crystal & space group & case & theory & remark & isotropic ²⁹Si hyperfine coupling a [MHz] & axial ²⁹Si hyperfine coupling b (A∥ = a + 2b) [MHz] \\
\hline
4H-SiC & P63mc & B on C's site next to Cl on C's site, 4H polytype, charge +1, spin 1/2, on the hexagonal site of C and the quasi-cubic site of C, about Cs symmetry, nucleus: Si with 4 C at 1.88 to 1.91 Å and 1 Si at 2.61 Å, 2.61 Å from the atom with the most spin & DFT-HSE06 & rough, as it's sensitive to the k-mesh; the isotropic part lacks core polarization & -13.8 & -1.09 \\